{"compound": "GeBi3SbTe7", "space_group": "P3m1", "system": "+3% biaxial strain in the (0001) plane", "method": "optB86b-vdW", "calculated lowest direct band-gap energy E_dir [eV]": 0.200}
{"compound": "TiSrO3", "space_group": "Amm2", "method": "TPSS", "calculated lowest direct band-gap energy E_dir [eV]": 2.539, "measured": "TiSrO3 (cubic perovskite): smallest direct gap 3.75 eV (Γ-Γ)"}